MgMn2Cr2Se6 (R-3) / DFT (r2SCAN) / magnetic moment: 0.00 μB per atom